Relaxed structures from a DFT study of S on P's site at the Ga core of the 30° Shockley partial in GaP (F-43m)

They can include metastable forms and reference structures, such as a clean host or a free molecule. Learned potentials proposed many of the starting structures, and made any amorphous part.

The defect in the dipole's cell (Ga288P287S, charge +2, net moment 1 μB), relaxed in r2SCAN:
576
Lattice="20.6184 -18.908 0.9328 19.5518 18.908 -0.8187 0 0 15.4207" pbc="T T T"
P 12.014 9.039 -0.343
Ga 27.615 9.834 -0.275
P 16.532 5.894 -0.173
Ga 25.427 6.682 -0.191
P 18.737 9.032 -0.157
P 25.407 9.034 -0.199
Ga 14.259 9.816 -0.225
Ga 20.963 9.815 -0.15
P 14.285 12.185 -0.204
P 21.069 2.741 -0.062
Ga 16.597 3.538 -0.108
Ga 23.278 3.534 -0.086
P 23.218 5.889 -0.141
Ga 18.761 6.674 -0.142
P 20.966 12.174 -0.119
Ga 16.528 12.963 -0.13
Ga 23.186 12.959 -0.145
P 23.209 15.318 -0.075
P 16.591 15.328 -0.049
Ga 18.834 16.13 -0.023
P 12.471 -0.443 0.141
Ga 14.627 0.395 0.055
Ga 21.181 0.384 0.053
Ga 25.833 -2.757 0.24
Ga 12.494 -2.808 0.277
P 28.168 -6.677 0.393
Ga 10.315 -6.056 0.45
P 30.425 -3.458 0.397
Ga 30.407 -5.856 0.485
P 10.346 -3.743 0.456
P 8.069 -6.737 0.57
Ga 5.862 -2.791 0.686
Ga 32.695 -2.748 0.813
P 5.904 -0.415 0.821
Ga 3.756 0.422 0.926
P 39.639 -0.408 1.055
Ga 37.441 0.397 1.111
P 32.913 -0.385 1.199
P 4.056 2.77 1.152
Ga 6.328 3.538 1.218
P 6.383 5.9 1.319
Ga 33.2 3.638 1.435
P 33.21 5.973 1.475
Ga 8.639 6.653 1.502
P 9.212 -0.603 1.615
P 10.985 2.694 1.626
P 30.986 2.903 1.62
Ga 28.748 6.739 1.621
P 28.744 9.079 1.63
Ga 10.893 9.845 1.561
Ga 13.213 3.526 1.735
P 13.161 5.888 1.66
P 26.554 5.909 1.727
Ga 15.399 6.674 1.74
P 15.384 9.037 1.716
Ga 24.294 9.815 1.738
P 17.724 2.745 1.844
P 24.401 2.746 1.844
Ga 26.594 3.556 1.786
P 19.882 5.888 1.795
Ga 22.101 6.674 1.787
P 22.076 9.03 1.774
Ga 17.62 9.817 1.769
P 17.635 12.18 1.8
P 24.292 12.17 1.764
Ga 19.866 12.966 1.819
Ga 19.944 3.531 1.854
P 19.916 15.328 1.897
Ga 22.144 16.128 1.881
P 15.651 -0.401 2.035
P 22.327 -0.405 1.981
P 28.921 -0.4 1.956
Ga 11.304 0.371 1.995
Ga 17.861 0.391 1.995
Ga 24.534 0.388 1.951
Ga 30.98 0.621 2.03
P 18.005 -16.141 2.108
Ga 20.237 -15.341 2.08
P 20.237 -3.543 2.111
Ga 15.779 -2.758 2.134
Ga 22.459 -2.763 2.116
P 20.297 -12.982 2.16
Ga 15.88 -12.166 2.218
Ga 22.532 -12.197 2.173
P 15.872 -9.817 2.242
P 22.551 -9.835 2.202
Ga 24.788 -9.057 2.248
Ga 18.096 -9.037 2.201
P 18.07 -6.682 2.187
P 24.781 -6.692 2.224
Ga 20.295 -5.901 2.174
P 13.573 -3.56 2.222
P 26.979 -3.54 2.21
Ga 13.614 -5.917 2.262
Ga 27.017 -5.909 2.295
Ga 9.189 -2.89 2.307
Ga 29.217 -2.749 2.265
P 29.278 -9.872 2.394
Ga 11.419 -9.066 2.371
P 11.405 -6.721 2.397
P 31.532 -6.678 2.446
Ga 6.954 -5.959 2.511
Ga 33.785 -5.931 2.648
P 6.973 -3.609 2.561
Ga 7.211 0.388 2.629
P 33.839 -3.562 2.727
Ga 36.106 -2.787 2.819
P 2.728 -0.41 2.858
Ga 0.533 0.403 2.913
P 36.33 -0.422 3.02
Ga 34.157 0.392 3.099
P 7.497 2.706 3.134
P 34.26 2.769 3.315
Ga 32.1 6.737 3.423
Ga 9.778 3.439 3.479
Ga 29.852 3.703 3.549
P 9.773 5.83 3.461
P 29.863 6.02 3.539
P 12.014 9.036 3.515
Ga 12.012 6.655 3.563
Ga 14.256 9.819 3.633
Ga 27.628 9.839 3.578
P 14.351 2.74 3.705
P 27.71 2.768 3.707
P 16.527 5.887 3.683
P 23.226 5.892 3.712
Ga 18.758 6.671 3.715
Ga 25.436 6.69 3.662
P 18.739 9.031 3.698
P 25.414 9.043 3.654
Ga 20.966 9.818 3.706
P 14.277 12.19 3.657
P 20.978 12.179 3.735
Ga 16.52 12.964 3.729
Ga 23.202 12.969 3.709
P 21.074 2.743 3.79
Ga 16.588 3.527 3.752
Ga 23.281 3.535 3.768
P 16.574 15.328 3.815
P 23.255 15.333 3.778
Ga 18.815 16.127 3.837
P 19.005 -0.402 3.915
P 25.608 -0.411 3.917
Ga 14.475 0.39 3.934
Ga 21.209 0.387 3.898
Ga 27.784 0.4 3.862
P 21.328 -16.139 4.004
Ga 23.571 -15.342 4.018
Ga 19.116 -2.759 4.029
P 12.231 -0.419 4.04
Ga 16.924 -15.335 4.058
P 16.967 -12.976 4.129
P 23.639 -12.983 4.104
Ga 19.193 -12.188 4.097
P 19.202 -9.829 4.126
Ga 21.432 -9.048 4.126
P 21.413 -6.688 4.11
Ga 16.957 -5.903 4.116
Ga 23.645 -5.912 4.137
P 23.59 -3.552 4.067
P 16.903 -3.547 4.058
Ga 12.44 -2.771 4.137
Ga 25.817 -2.766 4.103
Ga 25.884 -12.206 4.169
P 25.914 -9.839 4.189
Ga 14.763 -9.043 4.182
P 14.74 -6.693 4.174
P 28.168 -6.679 4.249
P 12.547 -9.836 4.265
Ga 28.158 -9.06 4.296
Ga 10.259 -5.898 4.314
Ga 30.41 -5.867 4.342
P 10.221 -3.509 4.326
P 30.434 -3.472 4.256
P 8.061 -6.719 4.425
Ga 5.934 -2.792 4.536
P 6.183 -0.425 4.632
Ga 32.715 -2.768 4.651
Ga 3.937 0.395 4.748
P 39.572 -0.411 4.926
Ga 30.965 0.63 4.945
P 33.016 -0.415 5.008
Ga 37.378 0.401 4.991
P 4.086 2.757 4.998
Ga 6.345 3.527 5.059
P 6.393 5.894 5.163
Ga 33.201 3.627 5.263
P 33.21 5.966 5.327
Ga 8.643 6.653 5.35
P 30.986 2.898 5.422
Ga 10.893 9.846 5.417
P 10.943 2.669 5.506
P 13.149 5.871 5.52
Ga 28.745 6.745 5.49
P 28.742 9.083 5.493
Ga 13.193 3.502 5.6
Ga 26.585 3.559 5.628
P 19.885 5.887 5.649
P 26.551 5.912 5.583
Ga 15.391 6.664 5.595
Ga 22.105 6.671 5.64
P 15.381 9.03 5.57
P 22.077 9.027 5.629
Ga 17.618 9.812 5.622
Ga 24.294 9.81 5.594
P 24.288 12.163 5.625
P 17.731 2.746 5.696
P 24.393 2.746 5.703
Ga 19.951 3.53 5.709
P 17.637 12.176 5.651
Ga 19.868 12.966 5.669
P 19.922 15.328 5.742
Ga 22.15 16.134 5.721
P 15.673 -0.406 5.833
P 29.019 -0.369 5.764
Ga 17.877 0.391 5.816
Ga 24.497 0.388 5.829
Ga 20.23 -15.339 5.942
P 22.301 -0.409 5.851
P 17.999 -16.14 5.973
P 20.293 -12.98 6.017
Ga 22.527 -12.191 6.03
P 18.067 -6.683 6.048
Ga 20.291 -5.904 6.032
P 13.577 -3.565 6.044
P 20.231 -3.546 5.972
Ga 15.781 -2.762 5.974
Ga 22.452 -2.765 5.975
Ga 11.176 0.362 6.045
Ga 15.877 -12.169 6.071
P 15.871 -9.818 6.102
P 22.55 -9.83 6.058
Ga 24.788 -9.053 6.105
Ga 18.094 -9.039 6.059
P 24.784 -6.687 6.08
Ga 13.618 -5.921 6.102
P 26.989 -3.53 6.063
Ga 29.228 -2.722 6.109
P 29.28 -9.873 6.248
Ga 11.418 -9.069 6.191
P 11.408 -6.726 6.189
Ga 27.022 -5.902 6.151
P 31.53 -6.678 6.306
Ga 6.949 -5.973 6.379
Ga 9.157 -2.888 6.376
Ga 33.778 -5.918 6.511
P 6.95 -3.627 6.455
P 33.82 -3.544 6.602
P 2.759 -0.403 6.647
Ga 36.085 -2.773 6.681
Ga 0.557 0.403 6.718
Ga 7.081 0.406 6.683
P 36.239 -0.402 6.9
Ga 34.036 0.435 7.022
P 7.46 2.734 7.011
P 9.155 -0.597 7.062
P 34.234 2.793 7.179
Ga 9.756 3.46 7.348
P 9.765 5.843 7.319
Ga 32.091 6.743 7.271
Ga 29.864 3.616 7.389
P 29.874 5.963 7.384
Ga 12.009 6.659 7.419
P 12.014 9.039 7.37
Ga 27.619 9.829 7.436
P 16.533 5.894 7.537
Ga 25.432 6.679 7.52
P 25.409 9.032 7.512
Ga 14.258 9.819 7.485
P 14.283 12.19 7.507
P 14.374 2.739 7.558
P 27.699 2.775 7.551
Ga 16.598 3.538 7.603
Ga 23.283 3.532 7.629
P 23.221 5.888 7.571
Ga 18.762 6.673 7.569
P 18.738 9.032 7.554
Ga 20.964 9.815 7.56
P 20.967 12.174 7.591
Ga 16.526 12.966 7.579
Ga 23.187 12.959 7.565
P 23.21 15.317 7.635
P 25.653 -0.401 7.745
Ga 27.846 0.426 7.663
P 21.072 2.741 7.651
P 16.588 15.33 7.657
Ga 18.831 16.131 7.685
P 18.968 -0.401 7.779
Ga 14.628 0.395 7.766
Ga 21.18 0.384 7.763
P 21.337 -16.14 7.852
Ga 16.91 -15.335 7.917
Ga 23.58 -15.345 7.863
P 16.886 -3.542 7.916
P 23.594 -3.548 7.92
Ga 19.103 -2.757 7.886
P 12.472 -0.443 7.852
P 16.963 -12.977 7.984
P 23.643 -12.985 7.951
Ga 19.19 -12.19 7.953
Ga 25.889 -12.215 8.018
P 19.203 -9.831 7.981
P 25.915 -9.845 8.042
Ga 14.752 -9.04 8.037
Ga 21.433 -9.048 7.983
P 14.725 -6.686 8.031
P 21.416 -6.688 7.965
Ga 16.945 -5.9 7.973
Ga 23.647 -5.909 7.991
Ga 12.494 -2.808 7.988
Ga 25.821 -2.758 7.953
P 12.528 -9.816 8.119
P 28.166 -6.68 8.105
P 30.423 -3.464 8.111
Ga 28.158 -9.062 8.15
Ga 10.315 -6.056 8.16
Ga 30.405 -5.857 8.197
P 10.346 -3.744 8.166
P 8.07 -6.74 8.281
Ga 5.862 -2.792 8.397
Ga 32.689 -2.717 8.528
P 5.904 -0.415 8.531
Ga 3.756 0.422 8.635
P 39.626 -0.406 8.758
Ga 37.424 0.398 8.81
P 32.86 -0.359 8.92
P 4.057 2.77 8.863
Ga 6.329 3.539 8.929
P 6.384 5.901 9.03
Ga 33.175 3.628 9.132
P 33.206 5.966 9.177
Ga 8.639 6.654 9.212
P 9.213 -0.603 9.326
P 10.985 2.694 9.336
P 30.964 2.893 9.309
Ga 28.753 6.733 9.323
P 28.746 9.074 9.345
Ga 10.893 9.849 9.272
Ga 13.213 3.526 9.445
P 13.161 5.888 9.371
P 26.558 5.905 9.441
Ga 15.399 6.674 9.449
P 15.384 9.038 9.425
Ga 24.295 9.815 9.448
Ga 26.608 3.549 9.497
P 19.883 5.887 9.506
Ga 22.103 6.673 9.497
P 22.077 9.03 9.484
Ga 17.619 9.818 9.478
P 17.635 12.181 9.509
P 24.293 12.17 9.475
Ga 19.865 12.968 9.528
P 28.885 -0.399 9.614
P 17.725 2.745 9.555
P 24.41 2.745 9.562
Ga 19.946 3.53 9.566
P 19.915 15.33 9.605
Ga 22.143 16.129 9.59
P 15.653 -0.401 9.747
P 22.323 -0.406 9.694
Ga 11.305 0.371 9.706
Ga 17.864 0.391 9.707
Ga 24.528 0.386 9.664
P 18.002 -16.142 9.822
Ga 20.234 -15.343 9.794
P 20.235 -3.545 9.822
Ga 15.78 -2.758 9.845
Ga 22.457 -2.764 9.827
P 20.295 -12.983 9.87
Ga 15.874 -12.169 9.924
Ga 22.53 -12.199 9.884
P 22.55 -9.837 9.913
Ga 18.094 -9.039 9.911
P 18.069 -6.683 9.898
P 24.778 -6.694 9.934
Ga 20.293 -5.902 9.884
P 13.574 -3.56 9.933
P 26.971 -3.543 9.919
Ga 30.933 0.636 9.897
P 15.871 -9.819 9.951
Ga 24.786 -9.059 9.958
Ga 13.614 -5.918 9.972
Ga 27.013 -5.909 10.005
Ga 9.189 -2.89 10.018
Ga 29.2 -2.729 9.96
P 29.279 -9.871 10.105
Ga 11.419 -9.067 10.077
P 11.405 -6.722 10.108
P 31.533 -6.674 10.158
Ga 6.955 -5.96 10.221
P 6.973 -3.61 10.271
Ga 7.211 0.388 10.339
Ga 33.784 -5.919 10.359
P 33.837 -3.549 10.437
Ga 36.105 -2.785 10.527
P 2.725 -0.41 10.565
Ga 0.528 0.403 10.617
P 36.336 -0.421 10.726
Ga 34.151 0.355 10.813
P 7.498 2.706 10.844
P 34.241 2.749 11.013
Ga 32.105 6.74 11.118
Ga 9.779 3.44 11.189
Ga 29.844 3.717 11.194
P 9.774 5.83 11.171
P 12.014 9.037 11.225
P 29.869 6.024 11.262
Ga 12.012 6.656 11.273
Ga 14.256 9.82 11.341
Ga 27.627 9.839 11.287
P 14.35 2.739 11.415
P 27.731 2.748 11.429
P 16.527 5.887 11.393
P 23.227 5.891 11.424
Ga 18.758 6.671 11.425
Ga 25.436 6.69 11.369
P 18.738 9.032 11.408
P 25.414 9.043 11.365
Ga 20.965 9.819 11.415
P 14.278 12.191 11.364
P 20.977 12.181 11.444
Ga 16.521 12.965 11.439
Ga 23.201 12.97 11.418
P 21.076 2.743 11.503
Ga 16.587 3.528 11.462
Ga 23.284 3.534 11.479
P 16.575 15.329 11.524
P 23.254 15.334 11.487
Ga 18.815 16.127 11.546
P 19.009 -0.402 11.629
P 25.608 -0.41 11.629
Ga 14.475 0.39 11.644
Ga 21.214 0.387 11.614
Ga 27.797 0.362 11.56
P 21.329 -16.139 11.714
Ga 23.572 -15.342 11.729
Ga 19.117 -2.759 11.741
Ga 16.911 -15.338 11.768
P 16.963 -12.979 11.836
P 23.64 -12.982 11.814
Ga 19.191 -12.191 11.806
P 19.2 -9.831 11.836
Ga 21.431 -9.049 11.837
P 21.412 -6.689 11.821
Ga 16.957 -5.904 11.827
Ga 23.644 -5.913 11.847
P 23.589 -3.552 11.778
P 16.904 -3.548 11.769
Ga 12.44 -2.771 11.847
Ga 25.815 -2.764 11.813
P 12.232 -0.419 11.75
Ga 25.885 -12.204 11.88
P 25.916 -9.836 11.899
Ga 14.764 -9.043 11.89
P 14.74 -6.693 11.884
P 12.548 -9.835 11.974
Ga 28.16 -9.055 12.006
P 28.171 -6.673 11.957
Ga 10.259 -5.898 12.023
Ga 30.411 -5.849 12.048
P 10.221 -3.51 12.036
P 30.439 -3.45 11.956
P 8.061 -6.719 12.136
Ga 5.933 -2.791 12.245
P 6.181 -0.424 12.341
Ga 32.726 -2.747 12.369
Ga 31.002 0.573 12.38
Ga 3.935 0.395 12.456
P 39.578 -0.41 12.635
Ga 37.386 0.4 12.696
P 4.087 2.757 12.707
P 33.065 -0.405 12.769
Ga 6.346 3.527 12.769
P 6.394 5.894 12.873
Ga 33.258 3.64 12.965
P 33.199 5.969 13.035
S 30.991 2.898 13.136
Ga 8.644 6.655 13.06
Ga 10.893 9.85 13.126
P 10.942 2.67 13.216
P 13.149 5.871 13.23
Ga 28.737 6.751 13.199
P 28.742 9.086 13.205
Ga 13.193 3.503 13.31
Ga 26.591 3.559 13.328
P 26.549 5.912 13.295
Ga 15.391 6.664 13.305
Ga 22.103 6.673 13.349
P 15.381 9.03 13.279
P 22.075 9.029 13.339
Ga 17.618 9.813 13.332
Ga 24.292 9.811 13.303
P 24.287 12.165 13.335
P 17.729 2.746 13.406
P 24.4 2.745 13.415
Ga 19.949 3.531 13.417
P 19.884 5.888 13.359
P 17.637 12.176 13.361
Ga 19.868 12.966 13.379
Ga 22.15 16.134 13.431
P 15.673 -0.406 13.543
P 29.079 -0.327 13.467
Ga 17.877 0.391 13.528
Ga 24.515 0.387 13.545
P 19.922 15.329 13.452
P 22.313 -0.407 13.568
P 17.996 -16.14 13.679
Ga 20.229 -15.338 13.651
P 20.294 -12.979 13.726
Ga 22.528 -12.189 13.74
Ga 20.292 -5.904 13.743
P 20.234 -3.545 13.683
Ga 15.781 -2.762 13.684
Ga 22.455 -2.765 13.687
Ga 15.88 -12.173 13.779
P 15.868 -9.822 13.812
P 22.553 -9.828 13.768
Ga 18.094 -9.041 13.769
Ga 24.791 -9.048 13.815
P 18.067 -6.685 13.758
P 24.789 -6.681 13.789
Ga 13.619 -5.921 13.812
P 13.577 -3.565 13.754
P 27.002 -3.517 13.769
Ga 29.24 -2.686 13.808
Ga 11.175 0.362 13.755
Ga 11.419 -9.069 13.901
P 11.408 -6.726 13.899
Ga 27.028 -5.891 13.858
P 29.28 -9.871 13.957
P 31.53 -6.672 14.013
Ga 6.948 -5.971 14.088
Ga 9.156 -2.887 14.085
Ga 33.782 -5.922 14.22
P 6.949 -3.625 14.165
P 33.829 -3.551 14.309
Ga 36.093 -2.775 14.394
P 2.76 -0.403 14.358
Ga 0.558 0.403 14.429
Ga 7.08 0.406 14.393
P 36.278 -0.406 14.623
Ga 34.086 0.423 14.726
P 7.459 2.734 14.721
P 9.154 -0.597 14.771
P 34.228 2.785 14.892
P 9.765 5.842 15.028
Ga 32.103 6.749 14.991
Ga 9.755 3.46 15.058
P 29.883 5.976 15.091
Ga 12.009 6.659 15.129
Ga 29.84 3.649 15.165
P 14.373 2.739 15.268
P 27.701 2.77 15.258
Ga 27.895 0.422 15.37
P 18.968 -0.4 15.489
P 25.688 -0.397 15.466
P 21.338 -16.139 15.56
Ga 16.914 -15.333 15.623
Ga 23.581 -15.344 15.572
P 16.887 -3.542 15.626
P 23.603 -3.543 15.631
Ga 19.104 -2.757 15.596
P 16.964 -12.976 15.695
P 23.644 -12.984 15.661
Ga 19.193 -12.188 15.663
Ga 25.89 -12.214 15.728
P 19.205 -9.829 15.692
Ga 14.755 -9.039 15.748
Ga 21.435 -9.046 15.693
P 14.726 -6.686 15.742
P 21.42 -6.686 15.676
Ga 16.946 -5.9 15.684
Ga 23.652 -5.906 15.701
P 12.529 -9.813 15.83
P 25.917 -9.843 15.752
Ga 28.159 -9.06 15.86
